Simulation summary

Within r2SCAN + Boltzmann transport, V3PN (space group Cmcm) (remark: this method missed its lab check; the mean free path is too short for Boltzmann transport to be reliable) is found to have a phonon-limited resistivity at 673 K (along a) of 152 μΩ cm, a phonon-limited resistivity at 673 K (along b) of 240 μΩ cm, a phonon-limited resistivity at 673 K (along c) of 121 μΩ cm and a phonon-limited resistivity at 673 K (averaged over directions) of 158 μΩ cm.